When CoScTe [P4/nmm] is calculated with SevenNet-l3i5 (machine-learned potential), the energy relative to the F-43m order is 602.3 meV/atom.
When SnSiO₄ [Cmmm] ((001) biaxial strain, ε = -1%) is calculated with PBE, the volume is 10.1 Å³/atom.
We ran rVV10 on Mo₂W₂Se₇Te [Cm] ((100) biaxial strain, ε = -0.75%) and found that its energy relative to the unstrained cell is 1.528 meV/atom and its mean in-plane stress, positive in tension is -1.476 GPa.
When Ge₂SiN₄ [R3m] ((112̄0) biaxial strain, ε = +1.5%) is calculated with PET-OMAD-S (machine-learned potential), the volume is 9.6 Å³/atom.